Task: estimate the harmonic transition-state theory on rev-vdW-DF2 result for Si₂H₆* → SiH₃SiH₂* + H* on Ru(0001) precovered with 5.9 O/nm² (1.02 nm² cell) (remark: this method missed its lab check on clean surfaces' barriers).
Answer: log10 of the reaction probability per collision from the gas (300 °C, if the layer doesn't block it) 0.0

Task: estimate the harmonic transition-state theory on RPBE//rev-vdW-DF2 result for HCOOH* → CHOH* + O* on Mo(110) precovered with 10.7 F/nm² (1.12 nm² cell) (remark: the layer has a lower arrangement that the search missed; the layer rearranges into a higher form than its reference, and a lower one may exist; the barrier may be far too high, as the top wasn't joined to the reactant; any barrier to entering the layer is left out; no saddle, as the path falls straight to the products).
Answer: log10 of the reaction probability per collision from the gas (300 °C, if the layer doesn't block it) -6.0

Task: estimate the harmonic transition-state theory on rev-vdW-DF2 result for C₂H₂(ads) → 2 CH(ads) on Rh(111) with 4.0 preadsorbed I atoms per nm² (1.01 nm² cell) (remark: this method missed its lab check on clean surfaces' barriers; any barrier to entering the layer is left out; only an estimate, as no saddle converged).
Answer: log10 of the reaction probability per collision from the gas (300 °C, if the layer doesn't block it) 0.0

Q: What does harmonic transition-state theory on rev-vdW-DF2 give for the reaction Cu(dmap)2* → Cu(dmap)* + dmap* on Al-terminated θ-CuAl2(001) precovered with 15.9 Al per nm² (1.83 nm² cell, dmap: 1-dimethylamino-2-propoxide) (remark: this method missed its lab check on clean surfaces' barriers; the surface itself rearranges; may be too fast, as any rise to the separated fragments isn't counted)?
A: The log10 of the reaction probability per collision from the gas (300 °C) is 0.0.

Q: What does harmonic transition-state theory on r2SCAN+rVV10//rev-vdW-DF2 give for H₂O* → OH* + H* on Ir(111) precovered with 5.8 O/nm² (1.03 nm² cell) (remark: the same calculation in rev-vdW-DF2 missed its lab check on clean surfaces' barriers; any barrier to entering the layer is left out)?
A: The log10 of the reaction probability per collision from the gas (300 °C, if the layer doesn't block it) is -4.0.

Task: estimate the harmonic transition-state theory on rev-vdW-DF2 result for the reaction Si3H8* → SiH3SiHSiH3* + H* on Si-terminated C54-TiSi2(111) precovered with 10.3 Cl per nm² (1.36 nm² cell) (remark: this method missed its lab check on clean surfaces' barriers; the layer has a lower arrangement that the search missed; the surface itself rearranges; counts from the reactant's rearranged layer; the top may be too high, as its layer is in a higher form than the reactant's; may include a further rebuilding of the surface).
Answer: log10 of the reaction probability per collision from the gas (300 °C, if the layer doesn't block it) -18.6

Q: What does harmonic transition-state theory on r2SCAN+rVV10//rev-vdW-DF2 give for oxygen transfer to the surface (MoOCl₄* → MoCl₄* + O*) on tetragonal MoSi₂(112) with Si termination and an initial O adatom density of 12.1 nm⁻² (1.24 nm² cell) (remark: the same calculation in rev-vdW-DF2 missed its lab check on clean surfaces' barriers; the layer has a lower arrangement that the search missed; the barrier may be too high, as the path starts above the reactants' lowest state; the surface itself rearranges; may include a further rebuilding of the surface; may be too fast, as any rise to the separated fragments isn't counted)?
A: The log10 of the reaction probability per collision from the gas (300 °C, if the layer doesn't block it) is -5.0.